Crystal & Case & Theory & Remark & Result \\
\hline
Cl-terminated Si(100)-(2×1) (one Cl per dimer atom) & etch step (*Si)2SiCl2 + H2O(g) → (*Si)SiCl2(OH) + *SiH (H2O breaking the Si-Si back bond; once the site has reacted with 1 Cl2), supercell cross-section 1.18 nm² & HSE06-D3(BJ)//r2SCAN+rVV10 with a CCSD(T) cluster correction & not checked against measurements; includes the strain of a crowded layer & energy of adsorption before reaction (negative = favourable) -0.13 eV; energy change on forming the product from the separated reactants -1.57 eV \\
α-cristobalite SiO2(101) with 4.9 single silanols per nm² & etch step (*NH)3SiF + HF(g) → (*NH)2SiF2 + *NH2 (HF breaking the Si-N back bond; NH in place of three of the site's O neighbours), 1.63 nm² cell & ωB97M-V//r2SCAN+rVV10 & not checked against measurements & adsorption energy of the reactant in the initial state, negative when bound -0.62 eV; energy of the product relative to the separated reactants -0.52 eV; E$_{rxn}$ at the lowest-energy site found, separated reactants → product -0.67 eV \\